Calculations on orthorhombic Tl6SiGeF14 (No. 65) with DFT-PBEsol (remark: doubtful: the cell and its end members may not have kept one structure) yield an energy of mixing from Tl3GeF7 and Tl3SiF7 in the P4/mbm structure of 0.254 meV/atom.